Ta3VPd4 (I4mm) by LDA → density of states within about 0.4 eV of the Fermi level 0.799 states/eV per atom
Ga₂BNAs₂ (Cm) by TM → density of states within about 0.4 eV of the Fermi level 0.101 states/eV per atom
ZrAuGa (P-6m2) by rev-vdW-DF2 → density of states within about 0.4 eV of the Fermi level 0.425 states/eV per atom
Ta2Nb2Co (I4/mmm) by PBEsol (remark: doubtful: it relaxed to a cell whose proportions differ from the given one's by over 8%) → density of states within about 0.4 eV of the Fermi level 0.888 states/eV per atom, highest zone-centre vibration of the computed cell 252.2 cm⁻¹
TaSn2 (I4/mcm) by sX-LDA → density of states within about 0.4 eV of the Fermi level 0.496 states/eV per atom
MoZrSe₄ (Pmmn), lattice parameters set to ZrMoS₄ values by rVV10 → density of states within about 0.4 eV of the Fermi level 0.617 states/eV per atom
PtPdCr₆N₂ (Fm-3m) by r2SCAN → density of states within about 0.4 eV of the Fermi level 1.223 states/eV per atom, highest zone-centre vibration of the computed cell 672.1 cm⁻¹
Zn₆Pd₃TiZr₂ (Imm2) by WC → density of states within about 0.4 eV of the Fermi level 0.442 states/eV per atom, energy of mixing from TiPdZn2 and ZrPdZn2 in the F-43m structure 1.942 meV/atom
rocksalt SnP by SCAN (remark: doubtful) → density of states within about 0.4 eV of the Fermi level 0.329 states/eV per atom
In₃Cd₂NaBa₆ (Immm), ε_biax = +2% in the (010) plane by PBEsol → density of states within about 0.4 eV of the Fermi level 0.812 states/eV per atom, energy relative to the unstrained cell 3.392 meV/atom, mean in-plane stress, positive in tension 0.681 GPa
In₂WSbO₈ (Cmmm) by PBEsol → density of states within about 0.4 eV of the Fermi level 0.104 states/eV per atom
CaZn2GaAl (F222) by r2SCAN → density of states within about 0.4 eV of the Fermi level 0.319 states/eV per atom